PET-OMat-S (machine-learned potential) run on SeSi3Te3Y8 (#166), neutral Se on the Si site, 30-atom host supercell, chemical potentials taken from the elemental phases finished: formation energy = -2.1 eV
DFT (PBEsol) run on RuV7 (#229), neutral vacant vanadium site (next to 2 Ru and 6 V), supercell of 32 atoms, under ruthenium-rich conditions finished: formation energy = 2.9 eV
r2SCAN meta-GGA run on Cd5PbSe6 (#146), neutral interstitial Se, 24-atom host supercell, chemical potentials taken from the elemental phases finished: formation energy = 1.0 eV
DFT (PBEsol) run on C15 ytterbium dialuminide, neutral O interstitial defect, supercell of 24 atoms, under ytterbium-rich conditions finished: formation energy = -3.7 eV
r2SCAN meta-GGA run on AsH2MnO5 (#15), neutral vacant As site, 36-atom host supercell, chemical potentials taken from the elemental phases (remark: not the ground state) finished: formation energy = 9.6 eV
DFT (PBEsol) run on TiNbCo5Al (P4/mmm), neutral Al vacancy, 32-atom cell, from the pure elements finished: formation energy = 2.9 eV
r²SCAN+rVV10 run on PtZn7 (#225), neutral Zn on the Pt site, supercell of 32 atoms, under zinc-rich conditions finished: formation energy = 0.4 eV
optPBE-vdW run on MgO8Pt3 (#166), neutral Cu interstitial defect, 48-atom host supercell, chemical potentials taken from the elemental phases (remark: doubtful: it includes the strain energy of another functional's geometry) finished: formation energy = -1.3 eV